Computed values

* Ba₁₀N₅Cl₄F in R3̄m: r²SCAN+rVV10 conduction-band effective mass 0.86 m₀
* Mn₃NpO₆F₂ in C2/m: r²SCAN+U conduction-band effective mass 2.50 m₀
* C₁₂H₁₂Cl₃FN₄O₃S in P1: r²SCAN+rVV10 conduction-band effective mass 8.40 m₀
* CaMgSn2Se4 in P2/m: r²SCAN+rVV10 conduction-band effective mass 0.28 m₀
* Ca₂MgMoN₄ in Pmn2₁: r2SCAN conduction-band effective mass 2.20 m₀
* CsPb₂BiBr₈ in P2/m: r²SCAN+rVV10 conduction-band effective mass 0.53 m₀
* Ag₂MgSnS₄ in P4̄2m: r2SCAN conduction-band effective mass 0.23 m₀
* Rb₂NiPd₂S₄ in Fmmm: r2SCAN conduction-band effective mass 0.97 m₀
* (H₃O)C₂O₂Cl₃·5H₂O in P1̄: r²SCAN+rVV10 conduction-band effective mass 43.00 m₀
* Tl₂BiP₂S₇ in C2/c: r²SCAN+rVV10 conduction-band effective mass 1.40 m₀
* CuNpBr₆ in C2: r²SCAN+rVV10 conduction-band effective mass 9.20 m₀
* K₆YbBr₈ in Fm3̄m: r²SCAN+rVV10 conduction-band effective mass 0.40 m₀
* C₂₀H₃₁N₈O₁₁V₃Zn₂ in P1: r²SCAN+rVV10 conduction-band effective mass 6.10 m₀
* BaRuIrO₆ in P312: r2SCAN conduction-band effective mass 2.20 m₀
* LaZn3Sb3 in P63/mmc: r²SCAN+rVV10 conduction-band effective mass 0.53 m₀
* C₂₀H₁₄OS in P2₁/m: r²SCAN+rVV10 conduction-band effective mass 11.00 m₀
* LiPbAcS₃ in P2₁/m: r²SCAN+rVV10 conduction-band effective mass 0.90 m₀
* C32H22As2N4O2 in P-1: r²SCAN+rVV10 conduction-band effective mass 13.00 m₀
* Rb₃SmEr₂S₆ in C2/m: r²SCAN+rVV10 conduction-band effective mass 0.54 m₀
* BiGa2AlSe6 in C2/c: r²SCAN+rVV10 conduction-band effective mass 0.42 m₀
* Cs₂RbCd₂Cl₇ in I4/mmm: r²SCAN+rVV10 conduction-band effective mass 0.48 m₀
* Ag₂HgSiSe₄ in I4̄2m: r²SCAN+rVV10 conduction-band effective mass 0.09 m₀
* Li2CaTa2O7 in Pnma: r2SCAN conduction-band effective mass 0.70 m₀
* Ca(H₂SO₄)₂(HSO₄)₂ in P1̄: r²SCAN+rVV10 conduction-band effective mass 0.57 m₀